Task: estimate the RPBE on rescaled r2SCAN geometries result for fluorine interstitial migration in Mo2C in Pbcn (remark: not checked against measurements).
Answer: migration barrier for diffusion in three dimensions (without zero-point energy) 1.81 eV and migration barrier for diffusion in three dimensions (with zero-point energy from r2SCAN) 1.83 eV

Q: What does DD-RSH-CAM give for interstitial Cr in B-Nb2O5 in C2/c (remark: a lower state may be missing; less sure for a partly filled d or f shell; an unsure finite-size correction; this method missed its lab check)?
A: The transition level above valence band (+5/+3) is 1.27 eV and the transition level below conduction band (+5/+3) is 3.55 eV.

Q: What does HISS give for interstitial O near the interface of SiO2 on Si0.75Ge0.25(001) strained to Si (0.1 Å into the Si0.75Ge0.25 from interface 1, bonded to 2 Si at charge 0, bonded to 2 Si at charge -2, Fermi level at the VBM of Si0.75Ge0.25, against O2 molecules) (remark: one site in one model; its rebonding leaves an atom further out short of a bond; not checked against measurements)?
A: The formation energy (charge -1) is -0.35 eV and the formation energy (charge -2) is 0.79 eV.

Task: estimate the r2SCAN+rVV10 result for La-W co-doped m-HfO2 (P21/c), 6.25 cat% La and 3.12 cat% W (unstressed, disorder represented by a single Hf29La2WO64 quasirandom cell).
Answer: mean Born effective charge of La 4.32 e, mean Born effective charge of Hf 5.17 e, mean Born effective charge of W 6.58 e and mean Born effective charge of O -2.58 e

Task: estimate the DFT-r2SCAN result for polar orthorhombic (Pca21) HfO2 with S on 3.12% of the anion sites (stress-free, Hf32O62S2 cell) (remark: not checked against measurements).
Answer: Hill bulk modulus 212 GPa and Hill shear modulus 110 GPa

Q: What does r2SCAN+rVV10 give for the reaction O-Ti(C5Me5)(OMe)2* + H2O → O-Ti(C5Me5)(OH)(OMe)* + MeOH (co-reactant's ligand exchange; following O-H* + Ti(C5Me5)(OMe)3 → O-Ti(C5Me5)(OMe)2* + MeOH; the grafted Ti is bonded to one O of the surface) on hydroxylated anatase TiO2(001), with 4.7 terminal OH per nm² (1.28 nm² cell)?
A: The zero-point correction to the activation barrier (from the adsorbed state) is 0.01 eV, the zero-point correction to the transition-state energy (relative to the separated reactants) is 0.12 eV, the zero-point correction to the adsorption energy before reaction is 0.11 eV and the zero-point correction to the reaction energy (from the separated reactants to the separated products) is 0.06 eV.

Q: What does DFT-r2SCAN give for a fluorine–arsenic defect pair (F_{i}–As_{Ge}) in diamond-cubic Ge in Fd-3m (at the measured lattice, charge 0, C3v symmetry, atom: the defect's F, with 4 Ge as neighbours) (remark: the cell may be too small)?
A: The single-atom (Einstein) wavenumber (stiffest axis, with all other atoms held) is 311 cm-1, the single-atom (Einstein) wavenumber (middle axis, with all other atoms held) is 226 cm-1 and the single-atom (Einstein) wavenumber (softest axis, with all other atoms held) is 225 cm-1.

Q: What does DFT-r2SCAN give for N on O's site next to Ta on Hf's site in HfZrO4 in Pc (polar orthorhombic phase, Hf and Zr in alternate (001) planes, charge +2, on the O site with 2 Hf at 2.04 to 2.13 Å and 1 Zr at 2.17 Å)?
A: The Bader charge of O (one atom 3.0 Å from the defect's centre) is -1.30 e, the Bader charge of Hf (one atom 3.1 Å from the defect's centre) is 2.63 e, the Bader charge of O (one atom 3.1 Å from the defect's centre) is -1.30 e, the Bader charge of O (mean over 2 atoms 3.4 Å from the defect's centre) is -1.33 e, the Bader charge of Zr (one atom 3.4 Å from the defect's centre) is 2.67 e and the Bader charge of O (one atom 3.5 Å from the defect's centre) is -1.33 e.

Q: What does DFT-r2SCAN give for CdTe in F-43m (tensile axis ∥ [210], all other σ_ij = 0)?
A: The transverse strain (perpendicular to the load and to [001], at 1% tensile strain) is -0.2 %, the transverse strain (perpendicular to the load and to [001], at 2.5% tensile strain) is -0.5 %, the transverse strain (perpendicular to the load and to [001], at 5% tensile strain) is -0.7 %, the transverse strain (perpendicular to the load and to [001], at 7.5% tensile strain) is -0.9 %, the transverse strain (perpendicular to the load and to [001], at 10% tensile strain) is -1.0 % and the transverse strain (perpendicular to the load and to [001], at 12.5% tensile strain) is -0.8 %.

Task: estimate the optB88-vdW//rev-vdW-DF2 result for the reaction SiCH3* → CH3* + Si* on Si/Ti-terminated Ti5Si3(0001) (remark: the same calculation in rev-vdW-DF2 missed its lab check; the program warned about an electronic state; the barrier may be too low, as DFT didn't follow the whole path).
Answer: activation barrier from the adsorbed reactant 1.03 eV

Task: estimate the ωB97X-D3(BJ) result for vapor-phase HI addition to RuOF4 producing Ru(OH)F4I (remark: spin-contaminated).
Answer: H-I distance (broken bond, in the product) 5.06 Å, H-I Mayer bond order (broken bond, in the product) 0.00, Ru-I distance (new bond in the product) 2.83 Å, Ru-I Mayer bond order (new bond in the product) 0.52, H-O distance (new bond in the product) 0.97 Å and H-O Mayer bond order (new bond in the product) 0.92

Task: estimate the BEEF-vdW on rev-vdW-DF2 geometries result for an ordered monolayer of the aminosilane C15H35NOSi (O-H* + R-SiMe2(NMe2) → O-SiMe2R* + HNMe2, R = 11-hydroxyundecyl) on hydroxylated α-Al2O3(0001), with 15.3 bridging OH per nm² (2.04 molecules per nm², 2 per cell) (remark: not checked against measurements).
Answer: reaction energy per molecule (from the uncoated surface and the gas, negative if favourable) -0.78 eV